DFT results

With r²SCAN, we obtain for a nearest-neighbor Al$_{\mathrm{Zn}}$–Cu$_{\mathrm{Zn}}$ pair in wurtzite zinc(II) oxide (space group P6$_3$mc, #186) (charge +1, Cs symmetry, local vibrational mode: the 2nd highest of 7) (remark: its lab check passed, but had no case like this) an ω$_{harm}$ of 690 cm⁻¹.

Calculations on the band of the Si-N stretch of NH bonded to Al and Si (mixed with the skeletal bend at Si bonded to three C and N; one mode per cell) at the reacting site after the step N-H* + SiMe3(NMe2) → N-SiMe3* + HNMe2 on NH$_2$/H-terminated AlN(10-10) (one NH$_2$ on each surface Al, one H on each surface N) (computational cell 0.9 nm² in area) with rev-vdW-DF2 (remark: the product may have lower forms) yield a harmonic vibrational wavenumber ν̃ of 901 cm⁻¹.

With rev-vdW-DF2, we obtain for the band of the N-C stretch of CH2 bonded to two Mo and N (mixed with the N-C stretch of CH3 bonded to N; one mode per cell) at the reacting site after the step NMe2* → MeN=CH2* + H* (earlier: NMe2 is adsorbed alone) on Mo(110) with no preadsorbed species (computational cell 1.1 nm² in area) (remark: such values missed their lab check in r2SCAN+rVV10; the product may have lower forms) a harmonic vibrational wavenumber ν̃ of 867 cm⁻¹.

Calculations on a loss peak (mostly the O-H stretch of hydrogen-bonded OH bonded to two Al; the lower in wavenumber of 2 such) in the infrared difference spectrum (after less before, reacting groups only, field normal to the surface, 20 cm-1 line width) of the step O-H* + O-Hf(OH)3* → (O)2Hf(OH)2* + H2O (earlier: HfCl4 binds at O-H and loses Cl as HCl, then H2O replaces the grafted group's Cl with OH, releasing HCl (three times)) on hydroxylated α-Al2O3(0001), with 15.3 bridging OH per nm² (1.4 nm² cell) with r2SCAN+rVV10 (remark: such values missed their lab check in r2SCAN+rVV10; the product may have lower forms) yield a harmonic vibrational wavenumber ν̃ of 3586 cm⁻¹.

Calculations on a nearest-neighbor Ga$_{\mathrm{Si}}$–C$_{\mathrm{i}}$ pair in 4H-carborundum (4H polytype, charge 0, Cs symmetry, local vibrational mode: the only one, mainly a stretch of C-C) with HSE06 at r2SCAN's lattice yield an ω$_{harm}$ of 1849 cm⁻¹.

With PBEsol, we obtain for the band of the Mo-O stretch of O bonded to Mo (one mode per cell) at the reacting site after the step O-MoOCl3* + NH3 → O-MoOCl2(NH2)* + HCl (earlier: MoOCl4 binds at O-H and loses Cl as HCl) on (101) surface of α-cristobalite SiO$_2$ with 4.9 Q³ silanols/nm² (computational cell 1.6 nm² in area) (remark: such values missed their lab check in r2SCAN+rVV10; the product may have lower forms) a harmonic vibrational wavenumber ν̃ of 1047 cm⁻¹.

Calculations on the band of the symmetric Si-H stretch of SiH3 bonded to Si (one mode per cell) at the reacting site after the step Si2H6(g) → SiH3* + SiH3* (at two bonded surface atoms (bare Si and bare Ge)) on H-terminated Si(110) (apart from the reaction site) (computational cell 1.3 nm² in area) with rev-vdW-DF2 (remark: the product may have lower forms) yield a harmonic vibrational wavenumber ν̃ of 2117 cm⁻¹.

With r2SCAN+rVV10, we obtain for the band of the bend of GeH bonded to three Ge (10 modes per cell) at the reacting site before the step Ge-H* + SiMe3(NMe2) → Ge-SiMe3* + HNMe2 on H-passivated Ge(111) surface with one H bonded to each top-layer Ge (computational cell 1.2 nm² in area) an intensity-weighted mean harmonic frequency of 566 cm⁻¹ and a harmonic vibrational frequency upon H-to-D isotopic substitution of 404 cm⁻¹.

With PBEsol, we obtain for the band of the Si-C stretch of CH3 bonded to Si (one mode per cell) at the reacting site before the step SiMe3* → SiMe2* + Me* (earlier: SiMe3(NMe2) dissociates at its bond to NMe2) on Ru(0001) with no preadsorbed species (computational cell 1.0 nm² in area) (remark: such values missed their lab check in r2SCAN+rVV10) a harmonic vibrational wavenumber ν̃ of 652 cm⁻¹.

Calculations on a nearest-neighbor Ge$_{\mathrm{Zr}}$–Si$_{\mathrm{Zr}}$ pair in baddeleyite (zirconium oxide) (charge -2, C1 symmetry, local vibrational mode: the highest of 3) with HSE06 at r2SCAN's lattice (remark: its lab check passed, but had no case like this; the structure may be metastable in r2SCAN) yield an ω$_{harm}$ of 937 cm⁻¹.

Calculations on the band of the in-plane vibration of H bonded to three Ir (the lower in wavenumber of 2 such; one mode per cell) at the reacting site before the step SiH3* → SiH2* + H* (earlier: SiH4 dissociates at its bond to H) on Ir(111) with no preadsorbed species (computational cell 1.0 nm² in area) with r2SCAN+rVV10 (remark: such values missed their lab check in r2SCAN+rVV10; one H had left the Si atom beforehand, which the equation doesn't show) yield a harmonic vibrational wavenumber ν̃ of 480 cm⁻¹ and a harmonic vibrational frequency upon H-to-D isotopic substitution of 341 cm⁻¹.

Calculations on the band of the Si-N stretch of NH2 bonded to Hf and Si (one mode per cell) at the reacting site before the step N-Hf(NH2)(NEtMe)2* + NH3 → N-Hf(NH2)2(NEtMe)* + HNEtMe (earlier: Hf(NEtMe)4 binds at N-H and loses NEtMe as HNEtMe, then NH3 replaces the grafted group's NEtMe with NH2, releasing HNEtMe) on β-Si3N4(0001) with 6.0 NH2 and 6.0 NH per nm² (1.5 nm² cell) with r2SCAN+rVV10 (remark: such values missed their lab check in r2SCAN+rVV10) yield a harmonic vibrational wavenumber ν̃ of 799 cm⁻¹ and a harmonic vibrational frequency upon H-to-D isotopic substitution of 774 cm⁻¹.

Calculations on a nearest-neighbor Li$_{\mathrm{Ga}}$–P$_{\mathrm{N}}$ pair in wurtzite gallium(III) nitride (charge -2, C3v symmetry, local vibrational mode: the 4th highest of 7, mostly of atoms other than the defect's Li, in a phonon gap) with r²SCAN (remark: its lab check passed, but had no case like this) yield an ω$_{harm}$ of 478 cm⁻¹.

With r2SCAN+rVV10, we obtain for the band of the O-H stretch of hydrogen-bonded OH bonded to two Zn (one mode per cell) at the reacting site before the step O-H* + O-SiH2(NHtBu)* → (O)2SiH2* + tBuNH2 (earlier: SiH2(NHtBu)2 binds at O-H and loses NHtBu as tBuNH2) on amorphous InGaZnO4 with 6.9 OH per nm² (1.2 nm² cell) (remark: such values missed their lab check in r2SCAN+rVV10; one small patch, and a learned potential made the glass) a harmonic vibrational wavenumber ν̃ of 3671 cm⁻¹ and a harmonic vibrational frequency upon H-to-D isotopic substitution of 2672 cm⁻¹.

With HSE06 at r2SCAN's lattice, we obtain for a nearest-neighbor Mg$_{\mathrm{Ga}}$–O$_{\mathrm{As}}$ pair in zinc-blende gallium(III) arsenide (space group F-43m, #216) (charge -2, Cs symmetry, local vibrational mode: the 3rd highest of 3) a vibrational wavenumber in the harmonic approximation using a cell with 64 sites and a single k point of 315 cm⁻¹.

Calculations on a nearest-neighbor C$_{\mathrm{O}}$–Mg$_{\mathrm{Hf}}$ pair in ferroelectric orthorhombic hafnium dioxide (charge +4, at a 4-fold site of O, C1 symmetry, local vibrational mode: the 3rd highest of 4, mostly of atoms other than the defect's C and Mg) with r²SCAN (remark: its lab check passed, but had no case like this) yield an ω$_{harm}$ of 1077 cm⁻¹.